Calculated properties

rev-vdW-DF2//r2SCAN+rVV10 run on amorphous SiO2 with a methylated surface, used as a model of SiOCH, having 2.8 Si-CH3 and 1.4 OH per square nanometer, reaction O-H* + Mo(PhEt)2 → O-Mo(PhEt)(PhEt·H)* (Mo(PhEt)2 = bis(ethylbenzene)molybdenum), supercell area of 1.45 nm² (remark: r2SCAN+rVV10 missed its lab check on barriers; a lower path may exist; one patch of a glass that a learned potential made; the saddle may be that of another motion; the slab may have a lower form) finished: activation barrier from the adsorbed state = 1.40 eV, energy of the transition state with respect to the separated reactants = 0.60 eV
ωB97M-V//r2SCAN+rVV10 with a CCSD(T) cluster correction run on H/Si(001)-(2×1), reaction AsH3(g) + H* → AsH2* + H2(g) (exchange with a surface group; the two bonds swap partners) at a surface Si atom, surface supercell of 2.36 nm² (remark: not checked against measurements) finished: activation energy from the adsorbed state = 2.43 eV, ETS − E(separated reactants) = 2.16 eV, barrier for the back reaction of the adsorbed products = 2.58 eV, energetic span δE, max(Ej − Ei) with state j after state i, desorption included = 2.43 eV